With optB88-vdW//rev-vdW-DF2, we obtain for the dissociation of adsorbed CHCHC into adsorbed CHC and CH on the Al-terminated Ni2Al3(10-11) surface (remark: not checked against measurements) a reaction energy (each species adsorbed separately) of -0.36 eV.
With r2SCAN, we obtain for the Vac_P-C_P complex in InP (charge +2, Cs symmetry, local vibrational mode: the highest of 3, mainly a stretch of In-C) a share of the mode's kinetic energy (on the defect's C) of 0.95, a share of the mode's kinetic energy (on an In 2.16 Å from the defect's C) of 0.03 and an angle of the motion from a ⟨100⟩ direction (for the defect's C) of 23 degrees.
With r2SCAN, we obtain for C on O's site next to Sc on Hf's site in HfZrO4 [Pc] (polar orthorhombic phase, Hf and Zr in alternate (001) planes, charge -1, on the O site with 2 Hf at 2.04 to 2.13 Å and 1 Zr at 2.17 Å) a Bader charge of O (one atom 4.1 Å from the defect's centre) of -1.33 e, a Bader charge of Hf (one atom 4.8 Å from the defect's centre) of 2.65 e and a Bader charge of O (one atom 5.1 Å from the defect's centre) of -1.32 e.
Calculations on Pca2₁ ZrO2 with 6.25% La on cation sites, compensated by vacancies on 1.56% of O sites (uniform cation-plane-crossing switching path through Pbcm (oxygen crosses), (001) film, ε_biax = -1%, one quasirandom Zr30La2O63 cell) with r²SCAN+rVV10 yield a volume per cation site (at the transition state) of 33.63 Å³ and a calculated band gap (at the transition state) of 3.8 eV.
Calculations on zinc blende ZnO doped with Sc on 8.33% of cation sites, charge-compensated by cation vacancies on 4.17% of cation sites (no applied stress, one SQS realization with cell contents Zn42Sc4O48) with r²SCAN+rVV10 yield a volume per cation site of 23.41 Å³.
Calculations on the ligand transfer F* + AlH(CH3)2 → H* + AlF(CH3)2, which hands H to a top Hf atom (originally bonded to 6 F) on HfF4 in amorphous form (surface area of 1.39 nm² per cell) with HSE06-D3(BJ)//r²SCAN+rVV10 (remark: not checked against measurements; one site of one small amorphous model) yield an adsorption energy before reaction (negative if bound) of -1.88 eV, a reaction energy (from the separated reactants to the separated products) of 0.37 eV, a reaction energy (from the separated reactants to the adsorbed products, before desorption) of -1.43 eV and a desorption energy of the gaseous product of 1.80 eV.
With r²SCAN+rVV10, we obtain for the etch step F2(g) → F (on a further Ge and a further Si) + F (on the site's neighbour Si), with the surface's Ge-Si parted (the first reaction of F2 near the Ge-Si dimer bond of (*Ge)(*Si)(*SiF)GeF) on (100) surface of Si0.5Ge0.5 in the 2×1 reconstruction with one F at each end of every dimer (at a site with one Ge that starts bonded to F at 1.75, Si at 2.40, Si at 2.47 and Ge at 2.44 Å, 1.22 nm² cell) (remark: one random arrangement of the alloy; the saddle may be that of another motion; so low a frequency is only rough) a lower bound on the transition state's imaginary frequency of 81 cm-1.
Calculations on C2H4 on a Ge(100)-(2×1) slab whose dimer atoms each carry one Cl (adsorbed without dissociation, 0.78/nm²) with RPBE-D3//r²SCAN+rVV10 (remark: not checked against measurements; at best metastable, as a reacted form is lower in r2SCAN+rVV10) yield an adsorption energy (negative if bound) of -0.17 eV.
Calculations on Al on Y's site next to interstitial O in cubic Y2O3 [Ia-3] (in its lowest form at each charge) with HSE06 (remark: not checked against measurements) yield a relaxation volume (charge -2, Fermi level at the valence band top) of 7.0 Å³, a relaxation volume (charge -2, Fermi level at the conduction band bottom) of -2.3 Å³, a slope of the formation energy with tensile biaxial strain in the (001) plane (charge -2, Fermi level at the valence band top, minimum over orientations) of -91 meV/%, a slope of the formation energy with tensile biaxial strain in the (001) plane (charge -2, Fermi level at the valence band top, maximum over orientations) of -47 meV/%, a slope of the formation energy with tensile strain under uniaxial stress along [110] (charge -2, Fermi level at the valence band top, minimum over orientations) of -97 meV/% and a slope of the formation energy with tensile strain under uniaxial stress along [110] (charge -2, Fermi level at the valence band top, maximum over orientations) of 45 meV/%.
Calculations on Janus monolayer SiGeS2 of SnS type with Si–S in the top sublayer and Ge–S in the bottom sublayer (second-lowest form kept from a search in a 2×2 cell, on the polar form's lattice, space group P1) with r²SCAN+rVV10 (remark: not checked against measurements; the gap closes away from the polar form, so it's sensitive to the k-mesh; only roughly relaxed, and may have returned to the polar or another known form) yield an energy relative to the polar form of -33.00 meV per 4-atom cell.
With r²SCAN+rVV10, we obtain for the band of the Si-O stretch of OH bonded to Si (the higher in wavenumber of 2 such; one mode per cell) at the reacting site before the step O-H* + Hf(NMe2)4 → O-Hf(NMe2)3* + HNMe2 on 4H-SiC(0001), with one OH on each top Si atom (1.0 nm² cell) (remark: an idealized termination) a mean length of the stretching bonds of 1.654 Å and a Cartesian force constant between the bond's two atoms (along the bond) of 23.4 eV/Å².
Calculations on a vacancy of O in ZrSiO4 [I41/amd] (net spin 1 μB at charge +1 and 0 μB at charge 0) with HSE06 + one-dimensional multiphonon theory (remark: one charge is never the lowest (negative U); other routes probably dominate; such values missed their lab check badly, and real capture can be far faster) yield a direct multiphonon capture cross-section at 150 K (hole capture at charge 0) of 1.4e-24 cm², a direct multiphonon capture cross-section at 450 K (hole capture at charge 0) of 3e-23 cm², a direct multiphonon capture coefficient at 300 K (hole capture at charge 0) of 3.6e-17 cm³/s and an activation energy of the capture cross-section near 300 K (hole capture at charge 0) of 0.09 eV.
With rev-vdW-DF2//r²SCAN+rVV10, we obtain for the reaction Co(C5H5)(CO)* → Co(C5H5)* + CO* (further dissociation; following CoCp(CO)2 → Co(C5H5)(CO)* + CO*; the grafted Co is bonded to four Co of the surface) on clean cobalt (0001) surface (A = 0.84 nm² per surface cell) (remark: not checked against measurements) an activation barrier of 0.46 eV and a reverse barrier (from an intermediate) of 0.29 eV.
Calculations on a Zn atom (bonded to 4 O; 3.85 Å from the defect) at an O vacancy holding two H (charge +2; as one H on metal and a hydroxyl; the missing O was bonded to 2 Ga and 2 Zn; nearest metals Ga at 1.9 Å, Zn at 1.9 Å, Ga at 2.4 Å, Zn at 2.5 Å and Zn at 3.3 Å) in amorphous GaZnO_x (Ga/Zn = 2/1) with LAK on r²SCAN geometries (remark: such values missed their lab check; a learned potential made the glass) yield a quadrupole coupling C_Q of ⁶⁷Zn of 26.3 MHz.
With r²SCAN+rVV10, we obtain for one He atom in amorphous Hf2Si2O5N2 (at one cell's lowest site, centred 2.55 Å from the nearest atom of the undisturbed glass, closest contact He to O 2.59 Å, at rest) (remark: a learned potential made the glass; a structure isn't fully relaxed) a harmonic wavenumber of the guest with the glass held still (highest mode) of 340 cm-1, a harmonic wavenumber of the guest with the glass held still (2nd highest mode) of 180 cm-1 and a harmonic wavenumber of the guest with the glass held still (3rd highest mode) of 180 cm-1.
Calculations on wurtzite GaN with Be on 4.17% of the cation sites and Si on 4.17% of the cation sites (stress-free, one quasi-random Ga44Be2Si2N48 cell) with r²SCAN+rVV10 yield an effective coordination number of Ga of 4.0, a mean bond length of Ga of 1.940 Å, an effective coordination number of Be of 3.9, a mean bond length of Be of 1.812 Å, an effective coordination number of Si of 4.0 and a mean bond length of Si of 1.775 Å.
Calculations on Ni on Mg's site in MgO [Fm-3m] (net spin 0 μB at charge +2 and 1 μB at charge +1) with r2SCAN (remark: such energies were too low in their lab check) yield a vertical emission energy if radiative (electron capture at charge +2) of 4.09 eV and a vertical photoionization energy (hole release from charge +2) of 1.60 eV.
With LAK on r²SCAN geometries, we obtain for O-doped AlSb (F-43m, 5.4×10²⁰ cm⁻³, 3.12% of Sb sites substituted) (periodic neutral doping, host r2SCAN-rVV10 lattice, site symmetry 3m, without spin-orbit coupling) (remark: not checked against measurements) a calculated mean energy of the minority-spin impurity band in the gap (above the valence band edge) of 1.18 eV, a calculated bottom of the minority-spin impurity band in the gap (above the valence band edge) of 0.78 eV, a calculated top of the minority-spin impurity band in the gap (above the valence band edge) of 1.33 eV, a filling of the minority-spin impurity band in the gap of 0.0 %, a share on O of the minority-spin impurity band in the gap of 8 % and a share on O's neighbors of the minority-spin impurity band in the gap of 24 %.
With HSE06 on r²SCAN geometries, we obtain for a Ga atom (bonded to 5 O; 3.88 Å from the defect) at interstitial H (charge -1; as H on metal; nearest metals Ga at 1.6 Å, Ga at 1.6 Å, Ga at 2.9 Å, Ga at 3.0 Å and Ga at 3.3 Å) in amorphous GaZnO_x (Ga/Zn = 5/1) (remark: such values missed their lab check; a learned potential made the glass; usually not the lowest form at this charge) a quadrupole coupling C_Q of ⁷¹Ga of -15.9 MHz.
With r2SCAN, we obtain for an In atom (bonded to 5 O; 2.76 Å from the defect) at interstitial H (charge -1; as a hydroxyl; nearest metals Zn at 2.6 Å, Zn at 2.6 Å, In at 2.6 Å, In at 2.8 Å and In at 2.8 Å) in amorphous 2:1:3 indium-gallium-zinc oxide (remark: not checked against measurements; a learned potential made the glass; it may ionize in a larger cell; metals trap two of the electrons, and in HSE06 such forms are almost never as stable as charge +1; includes a lasting rearrangement of the glass; without the cell's charged background, about 0.2 eV higher per unit of positive charge; with the core hole its sign may differ) an initial-state In 1s binding-energy shift (relative to its element's mean in the defect-free film) of 0.36 eV and an initial-state In 1s binding-energy shift (relative to the same atom without the defect) of 0.11 eV.
With DD-r²SCAN, we obtain for the Cu_i-Sc_Hf complex in monoclinic HfO2 (overall spin moment 0 μB when the defect charge is 0, 1 μB when it is -1, metastable arrangement when it is 0) (remark: one charge is never the lowest (negative U)) a transition level above valence band (0/-1) of 5.68 eV and a transition level below conduction band (0/-1) of 0.90 eV.
Calculations on the reaction Sn(CF3COO)4* → Sn vacancy + Sn(CF3COO)4(g) at a top Sn atom (originally bonded to 6 F) on (001) facet of SnF4 (surface area of 1.65 nm² per cell) with RPBE//r²SCAN+rVV10 (remark: not checked against measurements; a state may be metastable) yield a desorption energy of the etch product of -0.60 eV.
With HSE06 on r²SCAN geometries, we obtain for an O atom (bonded to 1 Ga and 2 Zn; 2.85 Å from the defect) at interstitial H (charge -1; as H on metal; nearest metals Ga at 1.6 Å, Ga at 2.4 Å, Zn at 3.0 Å, Zn at 3.2 Å and Zn at 3.3 Å) in amorphous Ga-Zn oxide (Ga:Zn = 1:2) (remark: such values missed their lab check; a learned potential made the glass; usually not the lowest form at this charge; includes a lasting rearrangement of the glass; the sign means little, as η is near 1) a quadrupole coupling C_Q of ¹⁷O of 4.96 MHz.
With r2SCAN, we obtain for Au on N's site in Ta5N6 [P63/mcm] a Bader charge of Au of -0.42 e, a magnetic moment of Au of 0 μB, a relaxation volume of 9.5 Å³, a shortest Au-N distance of 2.35 Å and a shortest Au-Ta distance of 2.59 Å.
Calculations on a Si atom (bonded to 3 C and N) of intact adsorbed SiMe3(NMe2) on bare Si(111), with adatoms and rest atoms (2×2) (coverage 0.65 per nm²) with HSE06 ΔSCF on r²SCAN+rVV10 geometries (remark: not checked against measurements; the real surface's full reconstruction is left out) yield a core-level Si 2p3/2 binding-energy shift (relative to Si bonded to N and 3 C in gaseous SiMe3(NMe2)) of 0.97 eV.
With rev-vdW-DF2, we obtain for subsurface interstitial P under the Si-terminated hexagonal MoSi2(10-11) surface (1.4 P nm⁻², minimum-energy site for 2.15 Å ≤ depth ≤ 4.3 Å) (remark: metastable, as a structure with a displaced host atom lies over 1 eV lower) a vibrational frequency of P in the fixed host (lowest of three modes) of 369 cm⁻¹, a vibrational frequency of P in the fixed host (middle of three modes) of 385 cm⁻¹ and a vibrational frequency of P in the fixed host (highest of three modes) of 444 cm⁻¹.
Calculations on Hf0.5Zr0.5O2 in the tetragonal P42/nmc structure with Ca replacing 6.25% of the cations, charge-balanced by vacancies on 3.12% of the O sites (film constrained in plane to the (111) net of the polar phase, biaxially strained by +2%, own lowest-energy orientation, alloy modeled by one Hf15Zr15Ca2O62 SQS) with r2SCAN (remark: the same calculation in r2SCAN+rVV10 missed its lab check; the tetragonal cell is distorted, and is tetragonal only on average) yield an energy relative to the polar Pca21 film of -23.6 meV per formula unit.
Calculations on the Li_i-Cd_Ga complex in GaN (charge +1, spin 1/2, about Cs symmetry, nucleus: Ga with 4 N at 1.92 to 2.00 Å and 1 Li at 2.41 Å, 5.25 Å from the atom with the most spin, mean of 2 alike) with DD-PBE0 on HSE06 geometries (remark: the isotropic part lacks core polarization) yield an isotropic ⁶⁹Ga hyperfine coupling a of -21.2 MHz and an axial ⁶⁹Ga hyperfine coupling b (A∥ = a + 2b) of 2.17 MHz.
With r²SCAN ΔSCF on HSE06 geometries, we obtain for a Si atom (bonded to 1 O at 1.69 Å, 1 N at 1.75 Å and 2 Si at 2.33 to 2.36 Å; bonded to the added O; 1.2 Å into the Si from the interface) at a regular Si-Si bond with added H and OH (charge 0; 1.0 Å into the Si from the interface) in a stack of nitrided SiO2 on (001) silicon (remark: atoms' shifts narrowly missed their lab check; one small model of the interface; the frozen core made Si's shifts 12% too large in test molecules) a core-level Si 2p binding-energy shift (relative to the mean line inside the Si without the defect) of 1.54 eV.
Calculations on an O atom (bonded to 2 Ga and 1 Zn; 2.96 Å from the defect) at interstitial H (charge -1; as H on metal; nearest metals Zn at 1.8 Å, In at 2.0 Å, Zn at 2.0 Å, Ga at 3.1 Å and Zn at 3.6 Å) in amorphous 1:3:2 indium-gallium-zinc oxide with LAK on r²SCAN geometries (remark: such values missed their lab check; a learned potential made the glass; usually not the lowest form at this charge; includes a lasting rearrangement of the glass) yield a quadrupole coupling C_Q of ¹⁷O of 4.47 MHz.
With LAK ΔSCF on r²SCAN geometries, we obtain for an O atom (of a hydroxyl; neighbours Ga at 1.93 Å (which has 4 O), Zn at 2.09 Å (4 O); H at 0.971 Å; 0.97 Å from the defect) at interstitial H (charge +1; as a hydroxyl; nearest metals Ga at 2.5 Å, Zn at 2.6 Å, In at 3.0 Å, Zn at 3.0 Å and Zn at 3.1 Å) in amorphous 1:3:6 indium-gallium-zinc oxide (remark: a learned potential made the glass; without the cell's charged background, about 0.2 eV higher per unit of positive charge) a core-level O 1s binding-energy shift (relative to its element's mean in the defect-free film) of 2.26 eV.
With r²SCAN+rVV10, we obtain for an O vacancy near the interface of SiO2 on Si0.75Ge0.25(001) at the in-plane lattice constant of Si (0.9 Å into the Si0.75Ge0.25 from interface 1, total charge 0, reaction: among the atoms of Si-Si + NH3, a step that breaks N-H and forms Si-H) (remark: one path at one site in one model; not checked against measurements) a reaction energy (final less initial state) of -0.38 eV.